Simulation summary

GFN1-xTB (tight binding) predicts that In6As5N in P31m (+1% biaxial strain in the (10-10) plane) has a volume of 25.8 Å³ per atom.

HSE06+D3 predicts that Hf2Cl4IBr3 in P1 has a theoretical band gap of 3.90 eV.

DFT (r2SCAN) predicts that MnFeF6 in R-3 (remark: not the ground state) has a net moment of 1.12 μB per atom.

PET-MAD-S 1.6 (machine-learned potential) predicts that NbPt in Amm2 (+0.5% uniaxial deformation along [001]) has a lowest optical phonon at the zone centre (negative if imaginary) of 80.83 cm⁻¹.